Simulation summary

ordered Mg0.5Cd0.5Se (R3m, no. 160), -3.6% uniaxial strain along [0001]
functional: GGA-PBEsol
ΔE vs. the undeformed cell: 6.083 meV per atom
uniaxial stress (tension positive): -1.898 GPa

Bi3AsSe6 (R3m, no. 160), +2% biaxial strain in the (0001) plane
functional: rVV10
ΔE vs. the undeformed cell: 5.548 meV per atom
avg. in-plane stress (+ = tension): 1.535 GPa

ordered Hf0.5Zr0.5SiO4 (I-4, no. 82), +2.4% biaxial strain in the (001) plane, other dimensions held
functional: optPBE-vdW
ΔE vs. the undeformed cell: 19.86 meV per atom
avg. in-plane stress (+ = tension): 13.04 GPa

SrSeO4 (I41/a, no. 88), -0.75% biaxial strain in the (001) plane
functional: r2SCAN meta-GGA
ΔE vs. the undeformed cell: 0.749 meV per atom
avg. in-plane stress (+ = tension): -1.163 GPa

Bi2S2Te (C2/m), +0.75% uniaxial strain along [100]
functional: rev-vdW-DF2
ΔE vs. the undeformed cell: 0.269 meV per atom
uniaxial stress (tension positive): 0.398 GPa

TiAuIn (F-43m), +3% biaxial strain in the (001) plane
functional: DFT-LDA
ΔE vs. the undeformed cell: 16.21 meV per atom
avg. in-plane stress (+ = tension): 4.644 GPa

1T-SnSe2 (P-3m1), +4.5% uniaxial strain along [11-20], other dimensions held
functional: PET-OMat-S+D3(BJ) (machine-learned potential)
ΔE vs. the undeformed cell: 14.53 meV per atom
uniaxial stress (tension positive): 3.755 GPa

33R-SiC (R3m, no. 160), +1% biaxial strain in the (11-20) plane
functional: GGA-PBEsol
ΔE vs. the undeformed cell: 3.493 meV per atom
avg. in-plane stress (+ = tension): 5.345 GPa

barium zirconium lead oxide (Ba2ZrPbO6) (Fm-3m, no. 225), +0.5% uniaxial strain along [111]
functional: GGA-PBEsol
ΔE vs. the undeformed cell: 0.213 meV per atom
uniaxial stress (tension positive): 0.905 GPa

yttrium phosphide (YP5) (P21/m, no. 11), -1.6% uniaxial strain along [010]
functional: GGA-PBEsol
ΔE vs. the undeformed cell: 2.367 meV per atom
uniaxial stress (tension positive): -2.412 GPa

Cd2HgZn3S6 (P3m1), +2% biaxial strain in the (10-10) plane, other dimensions held
functional: GGA-PBEsol
ΔE vs. the undeformed cell: 8.237 meV per atom
avg. in-plane stress (+ = tension): 2.884 GPa

CdI2-type HfS2, +1.5% uniaxial strain along [11-20], other dimensions held
functional: PET-OMat-S+D3(BJ) (machine-learned potential)
ΔE vs. the undeformed cell: 2.073 meV per atom
uniaxial stress (tension positive): 2.037 GPa

Sr2Ru4Ge2AsP (Amm2), +2% biaxial strain in the (100) plane, other dimensions held
functional: AM05
ΔE vs. the undeformed cell: 9.436 meV per atom
avg. in-plane stress (+ = tension): 3.994 GPa

ordered Zn1.5Hg0.5WO4 (P1, no. 1), -1.2% uniaxial strain along [001]
functional: GGA-PBEsol
ΔE vs. the undeformed cell: 0.379 meV per atom
uniaxial stress (tension positive): -0.736 GPa

MoPt2 (Immm), +1.6% biaxial strain in the (100) plane, other dimensions held
functional: MEAM (force field)
ΔE vs. the undeformed cell: 12.99 meV per atom
avg. in-plane stress (+ = tension): 8.231 GPa

ordered GeSe0.5Te0.5 (R3m, no. 160), +2% biaxial strain in the (0001) plane
functional: DFT-LDA
ΔE vs. the undeformed cell: 5.695 meV per atom
avg. in-plane stress (+ = tension): 1.793 GPa